Task: estimate the r²SCAN result for Mg3Rh2Au (P4/mmm).
Answer: resistivity × MFP, worst axis 13.6 ×10⁻¹⁶ Ω m²

Task: estimate the r²SCAN result for CaMgAu4 (C2/m).
Answer: resistivity × MFP, worst axis 19.0 ×10⁻¹⁶ Ω m²